DFT results

When the reaction MoH2(Cp)* → MoH(Cp)* + H* on Mo/N-terminated β-Mo2N(001) is calculated with r2SCAN+rVV10//rev-vdW-DF2 (remark: the same calculation in rev-vdW-DF2 missed its lab check), the activation barrier from the adsorbed reactant is 0.38 eV. We ran optB88-vdW//rev-vdW-DF2 on the dissociation of adsorbed SiH$_3$Cl into adsorbed SiH$_3$ and Cl on Ni/Si-terminated NiSi(111) at a preadsorbed Si coverage of 2.6 nm⁻² (slab cell with a surface area of 1.16 nm²) (remark: the same calculation in rev-vdW-DF2 missed its lab check on clean surfaces' barriers; the path may rise further; only an estimate, as no saddle converged) and found that its activation barrier from the adsorbed reactant is 0.58 eV, its reverse activation barrier from the separately adsorbed products is 1.32 eV and its energy of the transition state relative to the gas-phase reactant is 0.17 eV. We ran rev-vdW-DF2 on CCHC(C)O* → CCHCO* + C* on Ru(10$\bar{1}$5) (remark: this method missed its lab check) and found that its activation barrier from the adsorbed reactant is 1.28 eV. We ran rev-vdW-DF2 on the decomposition of chemisorbed or physisorbed CH$_3$CCH$_2$ to surface-bound CH$_2$CCH$_2$ and H on Al/Rh-terminated RhAl(110) (remark: this method missed its lab check) and found that its activation barrier from the adsorbed reactant is 0.44 eV. When the reaction AlCl* → Al* + Cl* on Al/Ni-terminated NiAl(110) is calculated with rev-vdW-DF2 (remark: this method missed its lab check; the saddle has no imaginary mode on a rigid slab), the activation barrier from the adsorbed reactant is 1.11 eV and the energy of the transition state relative to the gas-phase reactant is -1.22 eV. We ran optB88-vdW//rev-vdW-DF2 on the reaction Rh(Cp)* → Rh(cyclo[CCHCHCHCH])* + H* on Rh(211) (remark: the same calculation in rev-vdW-DF2 missed its lab check) and found that its activation barrier from the adsorbed reactant is 1.05 eV. When dissociation of adsorbed BH$_2$OC(CH$_3$)(CHC(CH$_3$)(O)) into adsorbed BHOC(CH$_3$)(CHC(CH$_3$)(O)) and an adsorbed H atom on the (111) surface of Mo is calculated with RPBE//rev-vdW-DF2, the activation barrier from the adsorbed reactant is 0.01 eV and the energy of the transition state relative to the gas-phase reactant is -1.13 eV. When the reaction SiCl3I* → SiCl3* + I* on Si-terminated C54-TiSi2(111) precovered with 8.8 Si per nm² (1.36 nm² cell) is calculated with r2SCAN+rVV10//rev-vdW-DF2 (remark: the same calculation in rev-vdW-DF2 missed its lab check on clean surfaces' barriers), the activation barrier from the adsorbed reactant is 0.52 eV, the reverse activation barrier from the separately adsorbed products is 1.43 eV and the energy of the transition state relative to the gas-phase reactant is 0.03 eV. When the reaction SiC* → C* + Si* on Si-terminated MnP-type RhSi(011) (axes b < a < c) is calculated with RPBE//rev-vdW-DF2 (remark: the surface itself rearranges), the activation barrier from the adsorbed reactant is 0.10 eV. When the reaction CH3CH(CH3)NC(CH3)NC(CH2)CH2* → CH3CH(CH2)NC(CH3)NC(CH2)CH2* + H* on Cu(111) is calculated with r2SCAN+rVV10//rev-vdW-DF2 (remark: the same calculation in rev-vdW-DF2 missed its lab check), the activation barrier from the adsorbed reactant is 1.43 eV. When COOH(ads) → CO$_2$(ads) + H(ads) on Si-terminated CoSi$_2$(111) is calculated with RPBE//rev-vdW-DF2, the activation barrier from the adsorbed reactant is 1.07 eV. We ran optB88-vdW//rev-vdW-DF2 on the reaction CH3CH2CHC* → CH3CHCHC* + H* on Si-terminated NbSi2(10-12) (remark: the same calculation in rev-vdW-DF2 missed its lab check) and found that its activation barrier from the adsorbed reactant is 1.06 eV. When the decomposition of chemisorbed or physisorbed CH$_2$OH to surface-bound HCHO and H on N/Ti-terminated TiN(100) is calculated with r2SCAN+rVV10//rev-vdW-DF2 (remark: the same calculation in rev-vdW-DF2 missed its lab check), the activation barrier from the adsorbed reactant is 0.65 eV. When loss of one H atom from adsorbed AlH$_3$I to the surface, forming AlH$_2$I* and H*, on Al-terminated CuAl$_2$(001) (θ phase) is calculated with RPBE//rev-vdW-DF2, the activation barrier from the adsorbed reactant is 0.45 eV. When c-[CCCH$_2$CH$_2$CH(O)CCHCH$_2$]* → CCHCH$_2$CCCH$_2$CH$_2$CHO* on Ir(211) is calculated with optB88-vdW//rev-vdW-DF2 (remark: the same calculation in rev-vdW-DF2 missed its lab check), the activation barrier from the adsorbed reactant is 0.88 eV. When SiH$_2$Cl$_2$(ads) → SiH$_2$Cl(ads) + Cl(ads) on Si-terminated TaSi$_2$(10$\bar{1}$2) is calculated with r2SCAN+rVV10//rev-vdW-DF2 (remark: the same calculation in rev-vdW-DF2 missed its lab check), the activation barrier from the adsorbed reactant is 0.23 eV and the energy of the transition state relative to the gas-phase reactant is -0.68 eV. When the reaction AlH(acac)* → Al(acac)* + H* on Co(0001) (acac: acetylacetonate) is calculated with r2SCAN+rVV10//rev-vdW-DF2 (remark: the same calculation in rev-vdW-DF2 missed its lab check), the activation barrier from the adsorbed reactant is 0.06 eV. When the reaction CH2C(O)CHCCH* → CH2C(O)CHCC* + H* on Sc/Si-terminated ScSi(010) (axes c < a < b) is calculated with RPBE//rev-vdW-DF2, the activation barrier from the adsorbed reactant is 1.09 eV. When the decomposition of chemisorbed or physisorbed AlBrCl$_2$ to surface-bound AlBrCl and Cl on Al/Sc-terminated Al$_3$Sc(111) is calculated with rev-vdW-DF2 (remark: this method missed its lab check), the activation barrier from the adsorbed reactant is 0.19 eV and the energy of the transition state relative to the gas-phase reactant is -1.77 eV.